DFT results

crystal & symmetry & method & calculated direct gap E_g^dir [eV] \\
\hline
2H-YCuO2 & P6_3/mmc & HSE06 hybrid DFT & 4.06 \\
Cs2AgSbCl6 double perovskite & Fm-3m & HSE06 hybrid DFT & 3.28 \\